Within harmonic transition-state theory on RPBE//rev-vdW-DF2, the elementary step MoOCl$_{3}$* → MoOCl$_{2}$* + Cl* on H-covered Mo(110) with 10.7 preadsorbed H atoms per nm² (1.12 nm² surface supercell) (remark: the barrier may be too low, as DFT didn't follow the whole path; may be too fast, as any rise to the separated fragments isn't counted) is found to have a log10(reaction probability per collision from the gas) at 300 °C, site blocking by the layer ignored of 0.0.
A C atom (in C6MoO5; bonded to Mo, and to 3 Al of the surface) of reacted Mo(CO)6 (split into C6MoO5 (on Al) and O (on Al)) on pristine Al(111) (adsorbed at an areal density of 0.91/nm²) was studied in PBEsol ΔSCF on r2SCAN+rVV10 geometries (remark: not checked against measurements; other products may be lower), where its C 1s core-level shift (work function of the adsorbate-free surface added) with respect to C bound to O and Mo in gaseous molybdenum hexacarbonyl equals -7.46 eV.
Within HSE06, the (F$_\text{O}$ + Ti$_\text{Hf}$) complex in polar orthorhombic HfO$_{2}$ (No. 29) (charge state +2, total spin 1/2, O site with CN = 3 (avg. O–Hf 2.10 Å), point group ≈ C1) (remark: the electron may be partly the host's own) is found to have an integrated spin density summed over all F sites of 0.00 electrons, an integrated spin density summed over all Hf sites of -0.02 electrons, an integrated spin density summed over all O sites of 1.06 electrons and an integrated spin density summed over all Ti sites of -0.04 electrons.
The point defect Ru$_\text{i}$ in C-type Dy$_{2}$O$_{3}$ was studied in r2SCAN (remark: the spin is unsure; a lower state may be missing; 4f moments left out), where its number of unpaired electrons in the -2 charge state equals 0.0, its Ru local moment for q = +5 (PAW sphere) equals 1.92 μB, its Ru local moment for q = +4 (PAW sphere) equals 1.40 μB, its Ru local moment for q = +3 (PAW sphere) equals 0.82 μB, its Ru local moment for q = +1 (PAW sphere) equals 0.84 μB and its Ru local moment for q = 0 (PAW sphere) equals 1.75 μB.
Within HSE06, the point defect W$_\text{Si}$ in zinc-blende CSi (3C polytype, charge 0, spin 1, about Td symmetry, nucleus: Si with 4 C at 1.88 to 1.89 Å, 6.18 Å from the atom with the most spin, mean of 12 alike) (remark: the isotropic part lacks core polarization) is found to have a smallest-magnitude principal value of the ²⁹Si hyperfine tensor of -1.15 MHz, an intermediate-magnitude principal value of the ²⁹Si hyperfine tensor of -1.16 MHz and a ²⁹Si HF tensor principal value A$_{ii}$ (largest in magnitude) of -1.40 MHz.
the Langmuir–Hinshelwood step MoOCl$_{4}$* + H* → MoOCl$_{3}$* + HCl* on H-precovered (14.8 H per nm²), Si-terminated Mo$_{3}$Si(110) (1.35 nm² surface supercell) was studied in RPBE//rev-vdW-DF2 (remark: the barrier may be too high, as the path starts above the reactants' lowest state; the layer rearranges into a higher form than its reference, and a lower one may exist; the clean surface's value is doubtful; the barrier may be too low, as DFT didn't follow the whole path), where its ΔΔE_TS (covered − clean, each vs. gas phase) equals 1.22 eV.
Within DD-r2SCAN, Bi on Ge's site next to a vacancy of Ge in diamond-cubic Ge (Fd-3m) (in its lowest form at each charge) is found to have a lowest principal value of the elastic dipole tensor for q = -2, E$_{F}$ = E$_{VBM}$ (positive = expansive) of -5.0 eV, a P$_{2}$ (principal elastic dipole components ordered P$_{1}$ ≤ P$_{2}$ ≤ P$_{3}$, positive = expansive), q = -2, E$_{F}$ = E$_{VBM}$ of -2.2 eV and a largest eigenvalue of the defect force-dipole tensor at charge -2, with the Fermi level at the valence band edge (positive when the defect expands the lattice) of 2.7 eV.
Within PBEsol, the band of the Si-N stretch of NH2 bonded to Si (one mode per cell) at the reacting site after the step N-Hf(NH2)(NMe2)2* + NH3 → N-Hf(NH2)2(NMe2)* + HNMe2 (earlier: Hf(NMe2)4 binds at N-H and loses NMe2 as HNMe2, then NH3 replaces the grafted group's NMe2 with NH2, releasing HNMe2) on β-Si3N4(0001) with 6.0 NH2 and 6.0 NH per nm² (1.5 nm² cell) (remark: not checked against measurements; another conformer than in r2SCAN+rVV10; the product may have lower forms) is found to have an infrared intensity per cell for polarization perpendicular to the surface of 6.8 km/mol.
The reaction O-Ta(NtBu)(NMe2)2* + H2O → O-Ta(NtBu)(NMe2)(OH)* + HNMe2 (co-reactant's ligand exchange; following O-H* + Ta(NtBu)(NMe2)3 → O-Ta(NtBu)(NMe2)2* + HNMe2; the grafted Ta is bonded to one O of the surface) on α-cristobalite SiO$_{2}$(101) surface with 4.9 single silanol groups/nm² (1.63 nm² surface cell) was studied in rev-vdW-DF2//r2SCAN+rVV10 (remark: not checked against measurements), where its binding energy of the reactant to the surface (negative if bound) equals -0.61 eV, its E(separated products) − E(separated reactants) equals -0.18 eV, its ΔE$_{rxn}$ (separated reactants → separated products, best site found) equals -0.40 eV, its reaction energy ΔE$_{r}$ before product desorption, referenced to the separated reactants equals -0.73 eV and its ΔE for desorption of the volatile product equals 0.55 eV.
Within harmonic transition-state theory on rev-vdW-DF2, Si$_{3}$H$_{8}$* + Cl* → SiH$_{3}$SiH$_{2}$SiH$_{2}$* + HCl* on Co/Si-terminated CoSi(100) with 8.5 Cl·nm⁻² preadsorbed (1.17 nm² surface supercell) (remark: this method missed its lab check on clean surfaces' barriers; the surface itself rearranges; it may split as it lands; the layer rearranges into a higher form than its reference, and a lower one may exist; the barrier may be too high, as the path starts above the reactants' lowest state) is found to have a log10 of the forward rate constant in site⁻¹ s⁻¹ at 200 °C and unit coverages of -8.9, a log10 of the forward rate constant in site⁻¹ s⁻¹ at 300 °C and unit coverages of -5.4 and a log10 of the forward rate constant in site⁻¹ s⁻¹ at 400 °C and unit coverages of -3.0.
An ordered monolayer of the alcohol C8H18O (R-OH → RO* + H*, R = octyl, H* on a surface anion) on bare tetragonal SrTiO3(001), TiO2-ended (grafting density 4.95 molecules/nm², 3 per simulation cell) was studied in rev-vdW-DF2 (remark: this kind of calculation missed its lab check), where its SAM thickness (uncoated surface's top atom to molecules' top atom, H atoms excluded) equals 10.9 Å.
a single H_Ir defect on a site 0.7 Å under the stepped (211) surface of Ir (H at the side of the vacancy, vacancy formation included) was studied in BEEF-vdW on rescaled rev-vdW-DF2 geometries (remark: the same calculation in rev-vdW-DF2 missed its lab check on pure metals; metastable, as the impurity lies lower away from the site), where its E$_{f}$(H_Ir) with μ_H = ½ E(H$_{2}$, g) and μ_Ir from bulk Ir equals 0.94 eV and its E$_{seg}$ (vs. equivalent site 4.6 Å deep, negative when this site is preferred) equals -1.18 eV.